Relaxed structures from a DFT study of Si on Ga's site at the Sb core of the 90° Shockley partial in GaSb (F-43m)

They can include metastable forms and reference structures, such as a clean host or a free molecule. Learned potentials proposed many of the starting structures, and made any amorphous part.

The defect in the dipole's cell (Ga287Sb288Si, charge -1), relaxed in r2SCAN:
576
Lattice="21.2393 -21.3152 0.0118 23.7565 21.3152 -0.032 0 0 17.3492" pbc="T T T"
Sb 22.099 -18.214 0.025
Ga 24.575 -17.309 0.02
Sb 24.471 -14.65 0.009
Ga 19.437 -13.786 0.01
Ga 26.937 -13.709 0.001
Sb 11.874 -11.145 0.01
Sb 19.427 -11.117 0.006
Ga 21.938 -10.222 0.003
Sb 21.992 -7.558 0.005
Ga 16.983 -6.67 -0.002
Ga 24.502 -6.656 0
Ga 31.938 -6.685 -0.009
Ga 9.319 -6.631 0.011
Sb 39.254 -4.124 -0.006
Sb 9.231 -3.96 0.018
Sb 17.114 -4.004 -0.005
Sb 24.641 -3.996 0.006
Ga 34.508 -3.191 0.007
Ga 4.172 -3.102 0.022
Ga 19.667 -3.127 0.002
Ga 27.156 -3.087 -0.005
Sb 34.982 -0.579 0.039
Sb 20.017 -0.477 0.002
Sb 41.346 -0.504 0.001
Sb 27.467 -0.436 0.013
Ga 22.535 0.438 -0.006
Sb 22.836 3.09 -0.007
Sb 30.37 3.112 -0.017
Sb 15.506 3.228 -0.005
Ga 40.768 3.949 -0.018
Ga 17.984 4.043 -0.006
Ga 25.354 4.002 -0.011
Sb 33.054 6.6 -0.009
Sb 18.062 6.675 -0.013
Sb 25.489 6.663 -0.012
Ga 20.548 7.547 -0.011
Ga 35.603 7.458 -0.021
Ga 28.006 7.557 -0.015
Sb 20.585 10.19 -0.013
Sb 28.061 10.221 -0.015
Ga 23.069 11.097 -0.014
Ga 30.579 11.105 -0.018
Sb 15.614 13.644 -0.022
Sb 23.044 13.751 -0.014
Sb 30.564 13.775 -0.019
Ga 18.078 14.559 -0.015
Ga 25.532 14.652 -0.013
Sb 25.437 17.31 -0.011
Ga 20.44 18.161 -0.016
Sb 3.807 -0.444 0.117
Ga 1.273 0.449 0.07
Ga 8.604 0.435 0.08
Ga 14.942 0.666 0.341
Ga 12.654 0.66 1.343
Sb 13.24 -3.876 2.003
Sb 11.861 3.152 2.024
Sb 30.628 -11.072 2.137
Ga 13.181 -6.571 2.092
Ga 15.866 -3.062 2.143
Ga 7.022 4.066 2.124
Ga 14.274 4.144 2.127
Sb 36.846 6.479 2.149
Ga 9.409 7.611 2.096
Sb 31.854 10.221 2.15
Sb 18.33 -18.233 2.186
Ga 20.823 -17.32 2.188
Sb 20.718 -14.662 2.178
Sb 28.18 -14.607 2.151
Ga 15.614 -13.858 2.177
Ga 23.214 -13.764 2.173
Sb 15.633 -11.155 2.167
Sb 23.194 -11.103 2.169
Ga 10.625 -10.191 2.179
Ga 18.155 -10.241 2.177
Ga 25.687 -10.191 2.169
Ga 33.125 -10.242 2.152
Sb 18.212 -7.561 2.184
Sb 33.129 -7.612 2.156
Sb 10.644 -7.486 2.173
Sb 25.739 -7.535 2.167
Ga 35.629 -6.821 2.16
Ga 20.741 -6.676 2.176
Ga 28.24 -6.638 2.155
Sb 35.632 -4.212 2.159
Sb 5.476 -3.966 2.197
Sb 20.88 -4.01 2.186
Sb 28.368 -3.979 2.16
Ga 38.055 -3.23 2.166
Ga 23.412 -3.105 2.175
Ga 30.887 -3.118 2.161
Ga 7.984 -3.024 2.23
Sb 37.638 -0.627 2.171
Sb 16.407 -0.441 2.241
Sb 23.702 -0.45 2.19
Sb 31.193 -0.44 2.16
Si 33.716 0.301 2.153
Ga 18.901 0.428 2.201
Ga 42.507 0.432 2.172
Ga 26.236 0.466 2.173
Sb 34.193 2.927 2.154
Sb 4.586 3.106 2.176
Sb 19.137 3.085 2.164
Sb 26.582 3.115 2.161
Ga 36.896 3.736 2.154
Ga 21.631 3.984 2.167
Ga 29.131 4.008 2.158
Sb 21.759 6.641 2.159
Sb 29.259 6.674 2.155
Sb 14.341 6.756 2.157
Ga 16.844 7.545 2.157
Ga 31.802 7.536 2.153
Ga 24.256 7.552 2.159
Sb 16.861 10.174 2.153
Sb 24.31 10.212 2.157
Ga 19.344 11.058 2.156
Ga 26.813 11.115 2.156
Sb 19.319 13.696 2.154
Sb 26.801 13.779 2.158
Ga 21.784 14.622 2.154
Ga 29.309 14.681 2.158
Sb 21.688 17.273 2.152
Ga 24.149 18.189 2.153
Sb 23.79 20.846 2.172
Ga 5.103 0.464 2.265
Sb 7.69 -0.357 2.42
Sb 12.668 -0.385 3.872
Ga 12.087 -2.986 4.224
Ga 10.662 4.113 4.223
Sb 10.645 6.745 4.248
Sb 16.93 -14.704 4.346
Sb 24.469 -14.647 4.342
Ga 19.439 -13.793 4.347
Ga 26.95 -13.743 4.334
Sb 11.875 -11.147 4.343
Sb 19.431 -11.126 4.341
Sb 26.922 -11.088 4.331
Ga 14.383 -10.197 4.325
Ga 21.94 -10.228 4.338
Ga 29.408 -10.191 4.313
Sb 21.998 -7.565 4.337
Sb 14.414 -7.495 4.3
Sb 29.44 -7.545 4.324
Ga 24.504 -6.653 4.333
Ga 31.937 -6.691 4.324
Sb 39.259 -4.12 4.337
Sb 24.648 -3.995 4.334
Sb 32.023 -4.047 4.337
Ga 34.506 -3.192 4.309
Ga 27.162 -3.087 4.33
Sb 34.981 -0.579 4.263
Sb 41.347 -0.501 4.349
Sb 27.472 -0.436 4.322
Sb 38.269 2.958 4.338
Sb 15.423 3.097 4.273
Sb 22.843 3.092 4.337
Sb 30.369 3.112 4.333
Sb 8.193 3.231 4.326
Ga 32.966 3.909 4.343
Ga 40.768 3.942 4.323
Ga 17.913 3.966 4.325
Ga 25.362 4.009 4.333
Sb 18.033 6.618 4.323
Sb 33.055 6.599 4.312
Sb 25.5 6.672 4.327
Ga 20.523 7.515 4.327
Ga 35.605 7.457 4.317
Ga 13.122 7.607 4.325
Ga 28.019 7.575 4.325
Sb 13.12 10.23 4.32
Sb 20.569 10.166 4.324
Sb 28.085 10.246 4.322
Ga 15.629 11.032 4.323
Ga 23.054 11.082 4.325
Ga 30.609 11.151 4.318
Sb 15.618 13.652 4.32
Sb 23.03 13.738 4.323
Sb 30.629 13.838 4.319
Ga 18.082 14.564 4.323
Ga 25.516 14.641 4.322
Sb 25.411 17.298 4.323
Ga 20.446 18.164 4.323
Sb 22.103 -18.209 4.355
Ga 24.582 -17.302 4.353
Ga 16.958 -6.634 4.351
Ga 9.401 -6.515 4.351
Sb 17.054 -3.957 4.363
Sb 9.428 -3.799 4.358
Ga 4.137 -3.112 4.352
Ga 19.628 -3.106 4.351
Sb 3.765 -0.453 4.36
Sb 19.967 -0.455 4.433
Ga 38.791 0.312 4.371
Ga 15.152 0.422 4.392
Ga 22.506 0.44 4.384
Ga 1.246 0.452 4.351
Ga 30.003 0.473 4.35
Ga 8.798 0.667 4.687
Ga 11.077 0.652 5.694
Sb 11.813 3.147 6.371
Ga 9.416 7.591 6.436
Sb 18.334 -18.239 6.527
Ga 20.826 -17.325 6.525
Sb 20.719 -14.664 6.518
Sb 28.174 -14.601 6.518
Ga 15.621 -13.838 6.508
Ga 23.216 -13.768 6.513
Sb 15.64 -11.143 6.49
Sb 23.192 -11.106 6.508
Sb 30.631 -11.084 6.476
Ga 10.624 -10.196 6.51
Ga 18.163 -10.243 6.506
Ga 25.684 -10.195 6.497
Ga 33.119 -10.226 6.496
Sb 18.224 -7.569 6.501
Sb 33.127 -7.6 6.497
Sb 10.642 -7.493 6.515
Sb 25.732 -7.539 6.502
Ga 35.624 -6.795 6.49
Ga 20.751 -6.681 6.504
Ga 13.176 -6.576 6.488
Ga 28.23 -6.642 6.494
Sb 35.633 -4.183 6.484
Sb 5.448 -3.994 6.509
Sb 20.893 -4.018 6.502
Sb 28.353 -3.988 6.501
Sb 13.227 -3.879 6.477
Ga 38.069 -3.221 6.511
Ga 23.425 -3.111 6.504
Ga 30.858 -3.106 6.503
Ga 7.946 -3.05 6.506
Sb 37.611 -0.635 6.547
Sb 23.763 -0.461 6.514
Sb 31.185 -0.463 6.506
Ga 33.747 0.332 6.48
Ga 42.546 0.427 6.513
Ga 26.281 0.465 6.501
Sb 34.234 2.987 6.5
Sb 4.577 3.119 6.514
Sb 19.107 3.075 6.502
Sb 26.592 3.117 6.501
Ga 36.881 3.785 6.498
Ga 14.296 4.011 6.46
Ga 21.615 3.971 6.498
Ga 29.136 4.011 6.507
Ga 7.027 4.076 6.52
Sb 36.862 6.512 6.489
Sb 21.751 6.631 6.495
Sb 14.321 6.662 6.477
Sb 29.262 6.676 6.494
Ga 16.817 7.513 6.488
Ga 24.249 7.542 6.494
Ga 31.807 7.531 6.484
Sb 16.852 10.15 6.488
Sb 24.305 10.203 6.492
Sb 31.854 10.218 6.483
Ga 19.336 11.046 6.491
Ga 26.806 11.104 6.489
Sb 19.318 13.689 6.491
Sb 26.789 13.765 6.488
Ga 21.784 14.623 6.493
Ga 29.293 14.661 6.481
Sb 21.693 17.277 6.494
Ga 24.157 18.197 6.497
Sb 23.85 20.861 6.516
Ga 15.818 -3.024 6.555
Sb 7.347 -0.431 6.611
Ga 18.662 0.433 6.592
Ga 4.867 0.457 6.563
Sb 16.063 -0.36 6.741
Sb 11.073 -0.415 8.202
Ga 29.408 -10.19 8.645
Sb 14.448 -7.541 8.635
Ga 11.732 -3.013 8.55
Sb 34.966 -0.624 8.645
Ga 10.677 4.096 8.558
Sb 10.635 6.727 8.604
Ga 13.121 7.578 8.641
Sb 13.119 10.209 8.644
Sb 15.61 13.654 8.648
Sb 22.099 -18.214 8.7
Ga 24.575 -17.31 8.694
Sb 16.93 -14.69 8.681
Sb 24.47 -14.65 8.684
Ga 19.439 -13.784 8.684
Ga 26.937 -13.71 8.675
Sb 11.876 -11.136 8.683
Sb 19.428 -11.115 8.681
Sb 26.916 -11.067 8.67
Ga 14.395 -10.227 8.662
Ga 21.939 -10.221 8.677
Sb 21.991 -7.558 8.679
Sb 29.441 -7.546 8.658
Ga 16.985 -6.667 8.672
Ga 24.501 -6.656 8.674
Ga 31.935 -6.685 8.666
Ga 9.319 -6.631 8.684
Sb 39.258 -4.132 8.675
Sb 9.231 -3.96 8.692
Sb 17.115 -4.002 8.669
Sb 24.638 -3.997 8.679
Sb 32.019 -4.046 8.668
Ga 34.51 -3.214 8.662
Ga 4.173 -3.102 8.696
Ga 19.669 -3.126 8.676
Ga 27.151 -3.086 8.672
Sb 20.018 -0.476 8.676
Sb 41.358 -0.497 8.678
Sb 27.456 -0.435 8.681
Ga 38.813 0.319 8.686
Ga 1.275 0.449 8.742
Ga 22.537 0.438 8.668
Ga 29.991 0.459 8.676
Sb 38.271 2.968 8.663
Sb 8.256 3.116 8.659
Sb 22.836 3.09 8.668
Sb 30.388 3.104 8.666
Sb 15.505 3.228 8.669
Ga 32.986 3.936 8.666
Ga 17.984 4.044 8.669
Ga 25.354 4.001 8.667
Ga 40.765 3.954 8.658
Sb 33.053 6.621 8.659
Sb 18.061 6.677 8.663
Sb 25.49 6.662 8.664
Ga 20.549 7.546 8.663
Ga 35.605 7.471 8.657
Ga 28.008 7.558 8.663
Sb 20.585 10.189 8.661
Sb 28.061 10.222 8.66
Ga 15.622 11.029 8.652
Ga 23.069 11.097 8.661
Ga 30.58 11.104 8.654
Sb 23.044 13.751 8.661
Sb 30.565 13.775 8.654
Ga 18.08 14.554 8.66
Ga 25.532 14.653 8.661
Sb 25.438 17.31 8.662
Ga 20.439 18.165 8.661
Sb 3.808 -0.444 8.789
Ga 8.603 0.435 8.754
Ga 14.942 0.666 9.016
Ga 12.654 0.66 10.018
Sb 13.24 -3.874 10.678
Sb 11.861 3.153 10.698
Sb 28.179 -14.606 10.826
Ga 23.214 -13.765 10.848
Sb 15.641 -11.139 10.841
Sb 23.193 -11.104 10.844
Sb 30.628 -11.072 10.812
Ga 25.685 -10.194 10.843
Ga 33.125 -10.24 10.827
Sb 33.129 -7.611 10.831
Sb 10.645 -7.482 10.848
Sb 25.734 -7.54 10.842
Ga 35.628 -6.811 10.835
Ga 13.182 -6.569 10.767
Ga 28.233 -6.646 10.83
Sb 35.632 -4.204 10.834
Sb 28.359 -3.991 10.834
Ga 38.059 -3.221 10.841
Ga 15.868 -3.061 10.818
Ga 23.412 -3.104 10.849
Ga 30.863 -3.105 10.835
Sb 37.621 -0.628 10.85
Sb 31.195 -0.463 10.83
Ga 33.757 0.332 10.827
Ga 42.523 0.435 10.846
Ga 26.235 0.464 10.849
Sb 34.239 2.989 10.827
Sb 19.137 3.085 10.838
Sb 26.588 3.114 10.836
Ga 36.885 3.784 10.828
Ga 21.631 3.984 10.842
Ga 29.14 4.004 10.833
Ga 7.022 4.066 10.799
Ga 14.275 4.144 10.802
Sb 36.865 6.513 10.823
Sb 21.759 6.641 10.834
Sb 29.262 6.672 10.83
Sb 14.341 6.757 10.831
Ga 31.803 7.544 10.827
Ga 9.409 7.611 10.771
Ga 16.842 7.551 10.832
Ga 24.257 7.551 10.834
Sb 16.858 10.181 10.828
Sb 24.311 10.211 10.832
Sb 31.854 10.227 10.824
Ga 19.345 11.055 10.83
Ga 26.813 11.116 10.831
Sb 19.32 13.692 10.829
Sb 26.801 13.78 10.832
Ga 21.784 14.623 10.828
Ga 29.31 14.68 10.833
Sb 21.689 17.274 10.826
Ga 24.15 18.189 10.827
Sb 23.8 20.847 10.846
Sb 18.331 -18.231 10.86
Ga 20.823 -17.319 10.863
Sb 20.719 -14.66 10.853
Ga 15.624 -13.835 10.851
Ga 10.625 -10.187 10.854
Ga 18.161 -10.232 10.852
Sb 18.215 -7.555 10.859
Ga 20.744 -6.673 10.851
Sb 5.476 -3.967 10.871
Sb 20.881 -4.008 10.861
Ga 7.984 -3.025 10.905
Sb 16.409 -0.44 10.916
Sb 23.701 -0.449 10.865
Ga 18.904 0.427 10.876
Ga 5.102 0.463 10.94
Sb 4.586 3.106 10.851
Sb 7.689 -0.357 11.094
Sb 12.669 -0.385 12.547
Ga 12.087 -2.986 12.9
Sb 15.423 3.097 12.948
Ga 10.662 4.114 12.898
Sb 10.645 6.745 12.923
Sb 22.102 -18.209 13.03
Ga 24.581 -17.303 13.028
Sb 16.934 -14.698 13.018
Sb 24.468 -14.647 13.017
Ga 19.441 -13.79 13.022
Ga 26.949 -13.744 13.009
Sb 11.877 -11.138 13.019
Sb 19.433 -11.123 13.015
Sb 26.921 -11.09 13.006
Ga 14.385 -10.191 13
Ga 21.941 -10.227 13.013
Ga 29.406 -10.194 12.989
Sb 21.998 -7.564 13.012
Sb 14.415 -7.491 12.976
Sb 29.438 -7.55 12.998
Ga 24.504 -6.653 13.008
Ga 31.934 -6.692 12.999
Ga 16.96 -6.631 13.026
Ga 9.402 -6.515 13.027
Sb 32.016 -4.051 13.002
Sb 39.264 -4.127 13.005
Sb 17.056 -3.955 13.039
Sb 24.647 -3.996 13.01
Sb 9.428 -3.799 13.033
Ga 34.506 -3.215 13.003
Ga 4.138 -3.113 13.027
Ga 19.63 -3.105 13.027
Ga 27.16 -3.087 13.002
Sb 34.965 -0.625 12.998
Sb 3.766 -0.453 13.036
Sb 41.366 -0.495 13.021
Sb 27.466 -0.437 13.002
Ga 38.816 0.318 13.009
Ga 1.249 0.452 13.028
Ga 29.998 0.459 12.993
Sb 38.27 2.967 12.997
Sb 22.844 3.092 13.011
Sb 30.39 3.104 12.998
Sb 8.193 3.231 13.001
Ga 32.988 3.935 12.99
Ga 40.765 3.948 12.996
Ga 17.912 3.967 12.999
Ga 25.362 4.007 13.004
Sb 18.032 6.62 12.996
Sb 33.055 6.619 12.993
Sb 25.501 6.671 13.001
Ga 20.523 7.514 13.001
Ga 35.607 7.469 12.989
Ga 13.122 7.608 13
Ga 28.021 7.576 12.997
Sb 13.12 10.231 12.995
Sb 20.569 10.166 12.999
Sb 28.085 10.247 12.997
Ga 15.626 11.041 12.999
Ga 23.054 11.082 12.999
Ga 30.61 11.149 12.995
Sb 15.613 13.663 12.999
Sb 23.03 13.738 12.997
Sb 30.629 13.837 12.996
Ga 18.083 14.561 12.997
Ga 25.516 14.641 12.997
Sb 25.412 17.299 12.998
Ga 20.447 18.168 12.996
Sb 19.97 -0.454 13.109
Ga 15.152 0.422 13.067
Ga 22.51 0.44 13.061
Ga 8.797 0.667 13.362
Ga 11.076 0.652 14.369
Sb 11.812 3.147 15.046
Ga 14.296 4.011 15.134
Ga 9.416 7.591 15.111
Sb 18.333 -18.238 15.198
Ga 20.824 -17.325 15.201
Sb 20.719 -14.664 15.193
Sb 28.174 -14.601 15.193
Ga 15.621 -13.838 15.179
Ga 23.215 -13.768 15.189
Sb 15.641 -11.143 15.165
Sb 23.192 -11.106 15.183
Sb 30.631 -11.084 15.151
Ga 10.624 -10.196 15.188
Ga 18.163 -10.243 15.181
Ga 25.684 -10.195 15.172
Ga 33.119 -10.226 15.171
Sb 18.225 -7.569 15.176
Sb 33.128 -7.599 15.171
Sb 10.642 -7.493 15.192
Sb 25.732 -7.539 15.176
Ga 35.623 -6.792 15.181
Ga 20.751 -6.681 15.179
Ga 13.176 -6.576 15.165
Ga 28.23 -6.642 15.167
Sb 35.634 -4.181 15.181
Sb 5.448 -3.994 15.185
Sb 20.894 -4.018 15.178
Sb 28.354 -3.988 15.173
Sb 13.227 -3.879 15.153
Ga 38.071 -3.217 15.168
Ga 23.426 -3.111 15.18
Ga 30.859 -3.106 15.168
Ga 7.946 -3.05 15.182
Ga 15.819 -3.024 15.23
Sb 37.616 -0.632 15.154
Sb 23.765 -0.461 15.194
Sb 31.189 -0.463 15.159
Ga 33.753 0.33 15.177
Ga 42.549 0.428 15.191
Ga 4.867 0.457 15.239
Ga 26.284 0.465 15.181
Sb 34.236 2.986 15.156
Sb 4.577 3.119 15.189
Sb 19.107 3.075 15.176
Sb 26.593 3.117 15.172
Ga 36.882 3.785 15.16
Ga 21.615 3.971 15.172
Ga 29.137 4.01 15.157
Ga 7.027 4.076 15.195
Sb 36.862 6.512 15.158
Sb 21.75 6.632 15.17
Sb 14.321 6.662 15.151
Sb 29.262 6.676 15.166
Ga 16.816 7.513 15.161
Ga 24.249 7.542 15.166
Ga 31.808 7.531 15.166
Sb 16.851 10.15 15.161
Sb 24.305 10.203 15.166
Sb 31.855 10.217 15.165
Ga 19.336 11.047 15.167
Ga 26.806 11.104 15.163
Sb 19.317 13.69 15.167
Sb 26.788 13.765 15.163
Ga 21.784 14.623 15.167
Ga 29.293 14.661 15.156
Sb 21.693 17.277 15.166
Ga 24.157 18.196 15.173
Sb 23.852 20.86 15.195
Sb 7.347 -0.431 15.287
Ga 18.663 0.433 15.267
Sb 16.063 -0.36 15.416
Sb 11.072 -0.415 16.877
Ga 11.732 -3.013 17.225
Ga 10.677 4.096 17.233
Sb 26.917 -11.066 17.345
Ga 14.392 -10.233 17.337
Ga 29.409 -10.188 17.32
Sb 14.447 -7.546 17.311
Sb 29.443 -7.543 17.332
Sb 32.024 -4.043 17.333
Ga 38.795 0.314 17.321
Ga 30.003 0.471 17.319
Sb 38.271 2.96 17.323
Sb 8.256 3.116 17.334
Ga 32.968 3.908 17.314
Sb 10.635 6.727 17.279
Ga 13.121 7.577 17.315
Sb 13.119 10.208 17.318
Ga 15.624 11.021 17.329
Sb 16.927 -14.695 17.353
